Simulation summary

TlCuBeSe2 (space group Cccm) by r²SCAN+rVV10 → density 7.10 g/cm³, energy above competing phases 44 meV/atom, cohesive energy 3.68 eV/atom
SrEuO2 (space group R-3m) by DFT (r2SCAN) → density 6.77 g/cm³, energy above competing phases 20 meV/atom, cohesive energy 5.40 eV/atom, states at Fermi level 0.35 per eV per atom
Ba$_{2}$OsH$_{6}$ (space group Fm-3m) by DFT (r2SCAN) → density 5.98 g/cm³, cohesive energy 3.56 eV/atom
ThTiF8 (space group Amm2) by r²SCAN+rVV10 → density 4.63 g/cm³, energy above competing phases 45 meV/atom, cohesive energy 5.84 eV/atom
AcCuGe (space group P63/mmc) by DFT (r2SCAN) → density 8.38 g/cm³, cohesive energy 4.44 eV/atom, states at Fermi level 0.193 per eV per atom
LiBa$_{3}$Pd$_{6}$Ag$_{2}$ (space group R-3m), NM calculation by DFT (r2SCAN) → density 8.37 g/cm³, cohesive energy 3.65 eV/atom, states at Fermi level 0.25 per eV per atom
IrIn2 (space group Fm-3m) by DFT-PBE → density 10.61 g/cm³, energy above competing phases -11 meV/atom, cohesive energy 4.14 eV/atom, states at Fermi level 0.53 per eV per atom
Pd, NM calculation by DFT-PBE → density 11.53 g/cm³, cohesive energy 3.71 eV/atom, states at Fermi level 2.57 per eV per atom [expt.: Pd (cubic, Fm-3m): density = 12 g/cm³ (293 K); Pd (fcc, Fm-3m): cohesive energy = 3.89 eV per atom]
ZrCu2Ge2 (space group I4/mmm) by DFT (r2SCAN) → density 7.84 g/cm³, energy above competing phases 86 meV/atom, cohesive energy 4.57 eV/atom, states at Fermi level 0.31 per eV per atom
Hf7N8 (space group R-3m) by DFT (r2SCAN) → density 12.71 g/cm³, cohesive energy 7.34 eV/atom, states at Fermi level 0.082 per eV per atom
BaIr2Ge2 (space group I4/mmm) by DFT-PBE → density 10.28 g/cm³, energy above competing phases -82 meV/atom, cohesive energy 5.41 eV/atom, states at Fermi level 0.23 per eV per atom
Li$_{3}$Mg$_{2}$BiTe$_{2}$ (space group I-4m2) by DFT (r2SCAN) → density 4.02 g/cm³, energy above competing phases 51 meV/atom, cohesive energy 2.74 eV/atom